At the r2SCAN+rVV10//rev-vdW-DF2 level, Al(CH3)3 adsorbate on D0₂₃-type ZrAl3(110), Al termination (remark: the same calculation in rev-vdW-DF2 missed its lab check on binding energies; some starts fell apart, so it may be short-lived) shows a harmonic ΔG_ads at 200 °C, 10 Pa of -0.04 eV, a harmonic ΔG_ads at 300 °C, 10 Pa of 0.25 eV and a harmonic ΔG_ads at 400 °C, 10 Pa of 0.52 eV. According to ωB97M-V/C-PCM//B3LYP-D4, the aqueous cleavage of the Ge-Ge bond of Ge(GeH3)(OH)2-GeH3 (a cluster model of germanium) by HF2⁻ (4 further explicit waters, etchant at 1 mol/L, associative path) (remark: this method missed its lab check; ωB97M-V's barriers for Ge and SiGe are far above those from measured etch rates) has an overall free-energy barrier ΔG‡ (25 °C, largest climb from the reactants or any earlier minimum) of 111.9 kJ mol⁻¹ and a log10 of the Eyring rate constant per bond (s⁻¹) at 25 °C and 1 M etchant of -6.8. According to HSE06, Pt_{i} in hawleyite (CdS) (remark: a lower state may be missing; a further charge may be stable; this method missed its lab check) has a max. stable charge state q of 2 e and a lowest charge state that is stable of 0.00 e. At the r²SCAN level, an O atom (bonded to 2 In and 1 Ga; 2.56 Å from the defect) at an O vacancy holding one H (charge -1; as H on metal; the missing O was bonded to 2 In and 1 Ga; nearest metals Zn at 1.6 Å, Ga at 1.7 Å, In at 2.3 Å, In at 2.5 Å and In at 3.7 Å) in amorphous mixed oxide of indium, gallium and zinc in the atomic proportions 1:2:1 (remark: such values missed their lab check; a learned potential made the glass; metals trap two of the electrons, and in HSE06 such forms are almost never as stable as charge +1) shows an oxygen-17 quadrupolar coupling C_Q of 6.42 MHz and an electric field gradient asymmetry parameter of 0.36. At the r²SCAN level, the P21/c monoclinic phase of ZrO2 with Eu dopants at 6.25% of cation sites and charge-neutralizing O vacancies at 1.56% of sites (fully relaxed, single Zr30Eu2O63 SQS) (remark: not checked against measurements) shows a shortest pseudocubic lattice parameter of 5.195 angstrom, an intermediate axis length of the pseudocubic unit cell of 5.234 angstrom and a length of the longest pseudocubic cell edge of 5.364 angstrom. At the rev-vdW-DF2 level, Al/Ru-terminated RuAl(110) with adsorbed CH2NC(CH3)NCH (remark: some starts fell apart, so it may be short-lived) shows a total net Bader charge summed over the adsorbate atoms of -1.33 e, an adsorbate-induced work function change, one adsorbate per 1.01 nm² of -0.85 eV and an upper end of the adsorbate's harmonic vibrational spectrum of 3042 1/cm. According to r²SCAN, the Ti_{Zr}-Si_{Zr} complex in monoclinic ZrO2 (in the q = 0 charge state) has a QTAIM charge of a single Zr atom 4.3 Å away from the defect centre of 2.66 e and a QTAIM charge of a single O atom 4.4 Å away from the defect centre of -1.29 e. According to PBEsol on HSE06 geometries, the Ge_{Al}-F_{O} complex in α-Al2O3 (charge +1, spin 1/2, about C1 symmetry, nucleus: Ge with 5 O at 1.88 to 2.13 Å, part of the defect and with the most spin) (remark: this charge is never the stable one) has a CQ(⁷³Ge) of 15.0 MHz and a Voronoi spin population of the atom of 0.408 electrons. At the rev-vdW-DF2 level, the band of the Si-O stretch of OH bonded to Si (mixed with the motion of the slab's own bonds; the higher in wavenumber of 2 such; 4 modes per cell) at the reacting site before the step O-H* + O-MoOCl3* → (O)2MoOCl2* + HCl (earlier: MoOCl4 binds at O-H and loses Cl as HCl) on amorphous SiO2 with 4.1 OH per nm² (1.5 nm² cell) (remark: one small patch, and a learned potential made the glass) shows a d_avg of the bonds involved in the stretching mode of 1.614 angstrom. According to rev-vdW-DF2, an ordered monolayer of the thiol C4H10S (R-SH → RS* + ½ H2, R = butyl) on bare ZrN(100) surface (areal density 3.82 nm⁻², 2-molecule supercell) (remark: this kind of calculation missed its lab check; such changes were mostly too negative) has a ΔΦ of 0.78 eV. According to harmonic transition-state theory on rev-vdW-DF2, HCHO* → HCO* + H* on Ru(0001) precovered with 1.3 cod nm⁻² (1.59 nm² cell, cod: 1,5-cyclooctadiene) (remark: this method missed its lab check on clean surfaces' barriers; any barrier to entering the layer is left out) has a log10(reaction probability per collision from the gas) at 300 °C, site blocking by the layer ignored of 0.0. According to HSE06 on r2SCAN geometries, Zn-substituted GaP (F-43m, Ga-site dopant fraction 6.25%, dopant concentration 1.5×10²¹ cm⁻³) (periodic charge-neutral doping, pristine r2SCAN lattice constants, SOC not included) (remark: this method missed its lab check) has a theoretical change in Eg on adding as many holes to the undoped host in jellium of 0.012 eV, a Drude effective mass of the pure host with as many valence-band holes on a homogeneous negative background of 0.475 m₀ and an unscreened ħω_p (undoped host, same hole concentration in jellium) of 2.12 eV. At the r2SCAN+rVV10//rev-vdW-DF2 level, the reaction SiCl3OC(CH3)(CHC(CH3)(O))* → acac* + SiCl3* on Sc/Si-terminated ScSi(010) (axes c < a < b) (acac: acetylacetonate) (remark: the same calculation in rev-vdW-DF2 missed its lab check; a lower, chelated state may have been missed; the path may rise further; it probably has a faster way to split; only an estimate, as no saddle converged) shows an activation energy from the adsorbed reactant of 0.08 eV. According to RPBE//rev-vdW-DF2, the reaction H2* → 2 H* on Al-terminated θ-CuAl2(001) precovered with 4.8 N(CH3)2 per nm² (1.46 nm² cell) (remark: not checked against measurements; the surface itself rearranges; the search may have missed a lower arrangement of the layer) has an energy of reaction with all species adsorbed separately of 0.34 eV. At the PBEsol on r2SCAN+rVV10 geometries level, a freestanding rutile-type GeO2 (P42/mnm) nanosheet with (110) faces and a thickness of 6 cation layers (p(2×1), clean surfaces, 2 substitutional La at Ge sites with 1 O vacancy per 36 Å² cell, dopants in the surface cation layer) (remark: the same calculation in r2SCAN+rVV10 missed its lab check) shows a relative energy of La at this site vs. the film center (negative if more stable here) of -0.737 eV per La. At the ωB97M-V//ωB97X-D3(BJ) level, gaseous Se(OSiMe3) (name: (trimethylsiloxo)selenium) (remark: not checked against measurements) shows an AEA of 2.01 eV.